Calculated properties

1. ZnHg2Mg2S5 (space group R3m), (11-20)-plane biaxial strain: -0.75%: DFT (PBEsol) theoretical band gap Eg 0.50 eV
2. GaCsSe2-mC16, keeping the CsAlSe2 lattice: hybrid DFT (HSE06) theoretical band gap Eg 3.54 eV
3. Sn2Ca (space group P-3m1): LAK theoretical band gap Eg 0.00 eV
4. stannite Cu2ZnGeS4 (space group I-42m): hybrid DFT (HSE06) theoretical band gap Eg 1.77 eV; vs experiment: band gap 2.25 eV (stannite, 300 K, direct)
5. monoclinic WO3 (space group P2_1/c), +3% strain along the [010] axis, no transverse cell relaxation: DFT (LDA) theoretical band gap Eg 1.19 eV; vs experiment: unstrained WO3 (P21/c): band gap 2.7 eV (indirect)
6. PdZr (space group Cmcm): hybrid DFT (HSE06) theoretical band gap Eg 0.00 eV
7. Pt2TiS3Se3 (space group P3m1): r²SCAN+rVV10 theoretical band gap Eg 0.23 eV
8. In2GaAl2P5 (space group R3m), at 1 GPa: B1WC theoretical band gap Eg 1.97 eV